First-principles data

Crystal  Symmetry  Case  Functional  Remark  Result
hexagonal La2O3  -  vacancy-yttrium pair (V_{O}–Y_{La}), charge -1, spin 1/2, on the O site with 6 La at a mean 2.73 Å, about C1 symmetry, nucleus: Y with 6 O at 2.22 to 3.05 Å, part of the defect, 5.19 Å from the atom with the most spin  PBEsol on HSE06 geometries  this charge is never the stable one; the defect's images may have set the spin's place; the isotropic part lacks core polarization  isotropic part of the ⁸⁹Y hyperfine tensor -2.36 MHz; ⁸⁹Y dipolar hyperfine coupling constant T (A∥ = A_iso + 2T) -0.98 MHz
single Ag atom on hydroxylated α-Al2O3(0001) carrying 15.3 bridging OH nm⁻²  -  -  r²SCAN+rVV10  -  nearest H neighbor distance in the transition-state geometry of the most favorable hop 2.48 Å; height h at the TS of the most favorable hop, above the top atom of the clean surface 1.39 Å; Bader partial charge at the lowest-barrier hop's transition state 0.00 e; abs(μ_spin) on the adatom (Hirshfeld, easiest-hop saddle) 0.81 Bohr magnetons
an As dangling bond (backed by three Ga) with O in place of the As near the interface of HfO2 on GaAs(110)  -  1.1 Å into the GaAs from interface 2, the lower (110) face of GaAs against HfO2  r²SCAN  one site in one model; the defect moves or rebonds away from this site; not checked against measurements  passivation reaction energy (negative if exothermic) exchanging atoms with O2 molecules and grey As (Fermi level at mid-gap of GaAs) -2.44 eV
zinc-blende GaP  F-43m  O on P's site next to Si on Ga's site, charge -1, spin 1/2, about C1 symmetry, nucleus: Ga with 4 P at 2.37 to 2.39 Å, 7.09 Å from the atom with the most spin  DD-PBE0 on HSE06 geometries  this charge is never the stable one  N↑ − N↓ in the atom's Voronoi cell 0.037 electrons